First-principles data

Formula; Space group; System; Functional; Remark; Result
Heusler Pd2HfAl; -; -; TASK; "not checked against measurements; the lattice has imaginary phonons at 295 K in one or more functionals"; "ballistic conductance per area (across the (001) plane) 0.606 ×10¹⁵ S/m²; ballistic conductance per area (across the (110) plane) 0.691 ×10¹⁵ S/m²; ballistic conductance per area (across the (111) plane) 0.744 ×10¹⁵ S/m²; ballistic conductance per area (mean over all planes) 0.690 ×10¹⁵ S/m²"
Li4RhH5; I4/mmm, No. 139; r2SCAN structure; DFT (PBEsol); -; "ballistic conductance per area (across the (001) plane) 0.419 ×10¹⁵ S/m²; ballistic conductance per area (across the (100) plane) 0.388 ×10¹⁵ S/m²; ballistic conductance per area (across the (110) plane) 0.370 ×10¹⁵ S/m²; ballistic conductance per area (across the (101) plane) 0.431 ×10¹⁵ S/m²; ballistic conductance per area (across the (111) plane) 0.439 ×10¹⁵ S/m²"
Sr10Al4Si6O; Immm, No. 71; r2SCAN structure, axes a < b < c; r2SCAN + SOC; -; "ballistic conductance per area (across the (001) plane) 0.0158 ×10¹⁵ S/m²; ballistic conductance per area (across the (100) plane) 0.128 ×10¹⁵ S/m²; ballistic conductance per area (across the (010) plane) 0.0128 ×10¹⁵ S/m²; ballistic conductance per area (across the (110) plane) 0.120 ×10¹⁵ S/m²; ballistic conductance per area (across the (101) plane) 0.124 ×10¹⁵ S/m²; ballistic conductance per area (across the (011) plane) 0.0149 ×10¹⁵ S/m²"
Ca4In2N; I41/amd, No. 141; r2SCAN structure; r2SCAN + SOC; -; "ballistic conductance per area (across the (001) plane) 0.0457 ×10¹⁵ S/m²; ballistic conductance per area (across the (100) plane) 0.226 ×10¹⁵ S/m²; ballistic conductance per area (across the (110) plane) 0.239 ×10¹⁵ S/m²; ballistic conductance per area (across the (101) plane) 0.225 ×10¹⁵ S/m²; ballistic conductance per area (across the (111) plane) 0.238 ×10¹⁵ S/m²"
Y2CdGe2; P4/mbm, No. 127; r2SCAN structure; DFT (PBEsol); -; "ballistic conductance per area (across the (001) plane) 0.298 ×10¹⁵ S/m²; ballistic conductance per area (across the (100) plane) 0.221 ×10¹⁵ S/m²; ballistic conductance per area (across the (110) plane) 0.222 ×10¹⁵ S/m²; ballistic conductance per area (across the (101) plane) 0.295 ×10¹⁵ S/m²; ballistic conductance per area (across the (111) plane) 0.289 ×10¹⁵ S/m²"
Pd3Si; Pnma; r2SCAN structure, axes c < a < b; DFT (PBEsol); -; "ballistic conductance per area (across the (001) plane) 0.216 ×10¹⁵ S/m²; ballistic conductance per area (across the (100) plane) 0.231 ×10¹⁵ S/m²; ballistic conductance per area (across the (010) plane) 0.261 ×10¹⁵ S/m²; ballistic conductance per area (across the (110) plane) 0.248 ×10¹⁵ S/m²; ballistic conductance per area (across the (101) plane) 0.236 ×10¹⁵ S/m²; ballistic conductance per area (across the (011) plane) 0.236 ×10¹⁵ S/m²"
Ni2TaAl; Fm-3m; -; r2SCAN + SOC; "not checked against measurements; the lattice has imaginary phonons at 295 K in one or more functionals"; "ballistic conductance per area (across the (001) plane) 0.587 ×10¹⁵ S/m²; ballistic conductance per area (across the (110) plane) 0.622 ×10¹⁵ S/m²; ballistic conductance per area (across the (111) plane) 0.654 ×10¹⁵ S/m²; ballistic conductance per area (mean over all planes) 0.626 ×10¹⁵ S/m²"
MoAl5; P6322, No. 182; r2SCAN structure; HSE06 hybrid DFT; -; "ballistic conductance per area (across the (0001) plane) 0.270 ×10¹⁵ S/m²; ballistic conductance per area (across the (10-10) plane) 0.301 ×10¹⁵ S/m²; ballistic conductance per area (across the (11-20) plane) 0.305 ×10¹⁵ S/m²; ballistic conductance per area (across the (10-11) plane) 0.288 ×10¹⁵ S/m²"